Computed values

Compound; Space group; System; Theory; Result
KP3Zn4; R-3m; -; DFT (PBEsol); "Voigt–Reuss–Hill shear modulus 34.31 GPa; E_VRH 85.29 GPa; c11 131.1 GPa; c12 43.05 GPa; c13 22.46 GPa"
C6Cl4Ru2Se6; C2/m; at 2 GPa; HSE06 hybrid DFT; effective mass of electrons 0.75 mₑ
ZrTa2Fe3; P4/mmm; no spin; SCAN; electronic density of states near the Fermi level (within about 0.4 eV) 0.888 states/eV per atom
Ag5SrY4; P4/mmm; -; r2SCAN meta-GGA; formation energy from the elements -0.32 eV/atom
RhS4Se2V2; P3m1; -; rev-vdW-DF2; formation energy from the elements -0.71 eV/atom
AgAl5; P4/mmm; -; MS2; electronic density of states near the Fermi level (within about 0.2 eV) 0.350 states/eV per atom
C8H9NSe; P-1; at 1.5 GPa; HSE06+D3(BJ); calculated lowest direct band-gap energy E_dir 2.802 eV
BaGa2Se4; Cccm; under biaxial strain of +2.25% in the (010) plane; vdW-DF2; effective mass of electrons 0.42 mₑ